Simulation summary

With PBEsol, we obtain for Zn3HgS3Se in R3m an atomic volume of 21 Å^3/atom.
Calculations on C54 TiGe2 in Fddd with optB86b-vdW yield a N(E) within ~0.2 eV of E_F of 0.370 states/eV per atom.